DFT results

B2 IrSc in Pm3̄m, No. 221 by r2SCAN → density 11.88 g cm⁻³, decomposition energy (negative if stable) -122 meV/atom, cohesive energy Ec 6.70 eV per atom, density of states at the Fermi level 0.19 per eV per atom
AlTaO4 in P2/c by r2SCAN → density 7.50 g cm⁻³, decomposition energy (negative if stable) 9 meV/atom, cohesive energy Ec 7.00 eV per atom [experimental value: AlTaO4 (alumotantite, Pbcn): density 7.47 g/cm³]
cubic Ga₂OSc₆ in Fm3̄m, No. 225 by r2SCAN → density 4.21 g cm⁻³, decomposition energy (negative if stable) 47 meV/atom, cohesive energy Ec 4.68 eV per atom, density of states at the Fermi level 0.73 per eV per atom
rhombohedral ordered In₀.₅Ga₀.₅O in R3̄m, No. 166 by r2SCAN → density 7.12 g cm⁻³, decomposition energy (negative if stable) 49 meV/atom, cohesive energy Ec 4.37 eV per atom, density of states at the Fermi level 0.02 per eV per atom